Computed values

HISS predicts that Ba2Ru2AsP in Imma has a near-Fermi-level density of states (DOS, window half-width ≈ 0.4 eV) of 0.435 states/eV per atom and an alloy formation enthalpy from the P4/nmm parent compounds BaRuP and BaRuAs of 1.597 meV/atom. SCAN+rVV10 gives LuO₂ in C2/m (remark: doubtful) an electron band mass of 0.86 mₑ.